Formula & System & Method & Remark & log10 of the forward rate in s⁻¹ at 125 °C & log10 of the forward rate in s⁻¹ at 400 °C & log10 of the reverse rate in s⁻¹ at 125 °C & log10 of the reverse rate in s⁻¹ at 400 °C \\
\hline
Si dangling-bond defect backed by Ge, O and Si, one each, near the interface of HfO$_{2}$/SiO$_{2}$ on Si$_{0.75}$Ge$_{0.25}$(001) strained to Si & 0.6 Å into the Si0.75Ge0.25 from interface 1, the upper (001) face of Si0.75Ge0.25 against SiO2, total charge 0, reaction: Si-F → bare Si + F in a nearby bond & r²SCAN + transition-state theory with a kT/h prefactor & one path at one site in one model; the bonds that change differ from those named; a higher saddle may be missing; more than one step, with one saddle converged; a lower spin state wasn't relaxed; not checked against measurements & -23.5 & -8.4 & 5.3 & 8.7 \\